Task: estimate the DFT-PBE result for MgCd2Zn3O6 (P31m).
Answer: density 5.468 g/cm³, mean distance to the nearest neighbour 2.019 Å, lattice constant a 5.889 Å, lattice constant c 5.474 Å, mean distance from Cd to its 4 nearest neighbours 2.197 Å and mean distance from Mg to its 4 nearest neighbours 1.966 Å

Task: estimate the DFT-PBE result for a neutral Ta-on-W antisite in Ta7W (Im-3m) (32-atom cell).
Answer: density of states within about 0.4 eV of the Fermi level 1.214 states/eV per atom

Task: estimate the DFT-PBEsol result for the (100) zirconium titanate surface (I$\bar{4}$m2) (3.9-Å-thick slab).
Answer: electron affinity 3.7 eV

Task: estimate the SCAN result for SnSi5C6 (P3m1).
Answer: calculated widest gap near the Fermi level 1.022 eV and calculated gap between filled and empty levels 1.022 eV

Task: estimate the MS2 result for the (110) surface of Cs2SiF6 (Fm-3m) (12.5 Å film).
Answer: ionization potential 8.0 eV

Task: estimate the DFT-PBEsol result for the (110) CoPd$_{2}$Ni$_{2}$ surface (I4mm) (5.6-Å-thick slab).
Answer: density of states within about 0.2 eV of the Fermi level 1.569 states/eV per atom, spin polarisation near the Fermi level -75.20 % and largest spin moment on one atom 2.043 μB

Task: estimate the PBE+D3(BJ) result for a sheet of Cu2WP2Cl2 (Fmm2) (1 layer) (remark: doubtful).
Answer: ionization potential 4.6 eV

Task: estimate the DFT-r2SCAN result for Al$_{6}$P$_{3}$Sb$_{2}$As (Pm).
Answer: density 3.360 g/cm³, mean distance to the nearest neighbour 2.431 Å, lattice constant a 7.033 Å, lattice constant b 4.055 Å, lattice constant c 9.932 Å and β of the conventional cell 90.02 °

Q: What does DFT-PBEsol give for the (11$\bar{2}$0) Mg$_{4}$InSb surface (R$\bar{3}$m) (4.8-Å-thick slab)?
A: The ionization potential is 3.7 eV.

Task: estimate the DFT-PBEsol result for the (110) gamma-TaNO surface (11.1-Å-thick slab).
Answer: electron affinity 4.3 eV

Task: estimate the DFT-PBEsol result for the (001) CuZnS$_{4}$ surface (P2$_{1}$/c) (8.9-Å-thick slab).
Answer: work function 5.2 eV

Task: estimate the DFT-PBEsol result for SrCaZnN$_{2}$ (Cmcm).
Answer: mean electron effective mass 0.35 electron masses